Calculated properties

The neutral point defect V_Ag (site 3 of 4) in Ag4CuIn3 [P3m1] (32-atom host supercell, chemical potentials taken from the elemental phases) was studied in r²SCAN+D3(BJ)-ATM (remark: doubtful: it includes the strain energy of another functional's geometry), where its E_f equals 0.72 eV. Within r²SCAN+rVV10, the neutral point defect V_Si in Sn2GeSi3N8 [R3m] (28-atom host supercell, chemical potentials taken from the elemental phases) is found to have an E_f of 9.41 eV. The neutral point defect V_Cs in CsRb2Au3As2 [R-3m] (32-atom host supercell, chemical potentials taken from the elemental phases) was studied in LAK (remark: doubtful: it includes the strain energy of another functional's geometry), where its E_f equals 2.01 eV. A neutral Ga-on-Mg antisite (12-fold site) in Mg3ZnGa4 [P-1] (32-atom cell, from the pure elements) was studied in GGA-PBEsol, where its E_f equals 0.00 eV.